Relaxed structures from a DFT study of the etch step (*Ge)2SiF2 + F(g) → (*Ge)SiF3 + *Ge• (F• breaking the Si-Ge back bond, from the Si side; once the site has reacted with 1 F2; Ge in place of three of the site's Si neighbours) on Si(100)-(2×1), with one F on each dimer atom

They can include metastable forms and reference structures, such as a clean host or a free molecule. Learned potentials proposed many of the starting structures, and made any amorphous part.

A slab (F11Ge3H16Si53), relaxed in r2SCAN+rVV10 with the first 32 atoms held:
83
Lattice="10.8715 0 0 0 10.8715 0 0 0 25" pbc="T T F"
H 0.806 0.806 6.004
H 6.24 0.804 6
H 1.912 1.912 6.004
H 7.35 1.914 6
H 3.523 3.523 6.004
H 8.957 3.522 6
H 4.63 4.63 6.004
H 10.068 4.632 6
H 0.804 6.24 6
H 6.241 6.241 6.004
H 1.914 7.35 6
H 7.348 7.348 6.004
H 3.522 8.957 6
H 8.959 8.959 6.004
H 4.632 10.068 6
H 10.066 10.066 6.004
Si 0 0 6.927
Si 5.436 0 6.927
Si 2.718 2.718 6.927
Si 8.154 2.718 6.927
Si 0 5.436 6.927
Si 5.436 5.436 6.927
Si 2.718 8.154 6.927
Si 8.154 8.154 6.927
Si 4.077 1.359 8.286
Si 9.513 1.359 8.286
Si 1.359 4.077 8.286
Si 6.795 4.077 8.286
Si 4.077 6.795 8.286
Si 9.513 6.795 8.286
Si 1.359 9.513 8.286
Si 6.795 9.513 8.286
Si 8.133 0.017 9.648
Si -0.001 2.731 9.642
Si 5.455 2.69 9.64
Si 8.172 5.417 9.631
Si 2.695 5.454 9.649
Si 0.014 8.134 9.643
Si 5.417 8.164 9.637
Si 2.725 0.007 9.658
Si 4.099 4.085 10.927
Si 6.804 6.796 10.926
Si 9.515 9.516 10.939
Si 1.379 1.409 10.997
Si 9.518 4.069 11.029
Si 4.06 9.494 11.04
Si 6.781 1.347 11.075
Si 1.345 6.79 11.069
Si 0.004 0.004 12.274
Si 2.785 2.778 12.34
Si 5.447 5.43 12.254
Si 8.142 8.157 12.269
Si 8.183 2.711 12.424
Si 10.824 5.438 12.441
Si 2.713 8.141 12.45
Si 5.414 10.821 12.443
Si 3.974 1.312 13.725
Si 9.51 1.256 13.728
Si 6.837 4.184 13.664
Ge 4.113 6.696 13.743
Si 9.438 6.85 13.736
Si 6.81 9.421 13.743
Si 1.288 9.53 13.723
Ge 1.362 4.048 13.804
Si 0.434 2.111 14.947
Ge 5.479 2.705 14.927
Si 10.343 8.655 14.929
Si 2.174 0.435 14.964
Si 7.663 5.945 14.979
Si 5.923 7.612 14.985
Si 8.617 10.33 14.955
F 6.605 1.609 15.7
Si 1.564 5.278 15.834
F 2.048 6.787 15.799
F 4.718 3.533 16.244
F 0.029 5.381 16.207
F 2.587 0.06 16.46
F 0.084 2.506 16.458
F 8.035 5.5 16.465
F 5.547 8.048 16.474
F 10.684 8.326 16.457
F 8.355 10.618 16.5
F 2.314 4.549 16.994

A slab (F11Ge3H16Si53, net moment 1 μB), relaxed in r2SCAN+rVV10 with the first 32 atoms held:
83
Lattice="10.8715 0 0 0 10.8715 0 0 0 25" pbc="T T F"
H 0.806 0.806 6.004
H 6.24 0.804 6
H 1.912 1.912 6.004
H 7.35 1.914 6
H 3.523 3.523 6.004
H 8.957 3.522 6
H 4.63 4.63 6.004
H 10.068 4.632 6
H 0.804 6.24 6
H 6.241 6.241 6.004
H 1.914 7.35 6
H 7.348 7.348 6.004
H 3.522 8.957 6
H 8.959 8.959 6.004
H 4.632 10.068 6
H 10.066 10.066 6.004
Si 0 0 6.927
Si 5.436 0 6.927
Si 2.718 2.718 6.927
Si 8.154 2.718 6.927
Si 0 5.436 6.927
Si 5.436 5.436 6.927
Si 2.718 8.154 6.927
Si 8.154 8.154 6.927
Si 4.077 1.359 8.286
Si 9.513 1.359 8.286
Si 1.359 4.077 8.286
Si 6.795 4.077 8.286
Si 4.077 6.795 8.286
Si 9.513 6.795 8.286
Si 1.359 9.513 8.286
Si 6.795 9.513 8.286
Si 8.134 0.016 9.646
Si -0.001 2.731 9.641
Si 5.456 2.688 9.64
Si 8.172 5.419 9.631
Si 2.696 5.453 9.648
Si 0.015 8.132 9.643
Si 5.417 8.165 9.636
Si 2.725 0.01 9.656
Si 4.091 4.076 10.926
Si 6.804 6.798 10.927
Si 9.514 9.513 10.937
Si 1.378 1.41 10.996
Si 9.52 4.071 11.029
Si 4.063 9.501 11.036
Si 6.782 1.346 11.074
Si 1.341 6.782 11.069
Si 5.456 5.412 12.24
Si 0.003 0.002 12.267
Si 2.778 2.778 12.346
Si 8.143 8.159 12.273
Si 8.187 2.708 12.418
Si 10.826 5.431 12.448
Si 2.698 8.158 12.43
Si 5.418 10.822 12.446
Si 3.974 1.312 13.723
Si 9.513 1.252 13.722
Si 6.845 4.179 13.663
Ge 4.164 6.76 13.689
Si 9.444 6.852 13.736
Si 1.288 9.539 13.722
Ge 1.349 4.032 13.822
Si 6.821 9.432 13.754
Si 0.423 2.111 14.945
Ge 5.456 2.729 14.922
Si 10.35 8.657 14.927
Si 2.172 0.443 14.964
Si 7.671 5.945 14.975
Si 5.945 7.63 14.991
Si 8.624 10.338 14.953
F 6.538 1.678 15.803
F 2.176 6.703 15.823
Si 1.568 5.24 15.858
F 4.625 3.643 16.143
F 0.034 5.449 16.191
F 10.718 8.325 16.448
F 2.583 0.062 16.46
F 0.048 2.501 16.452
F 8.034 5.499 16.463
F 5.54 8.033 16.481
F 8.357 10.643 16.495
F 2.223 4.468 17.048
